Simulation summary

At the PBE level, TiCoTe4 [P2/m, monoclinic] shows a volume of 27.0 Å³/atom.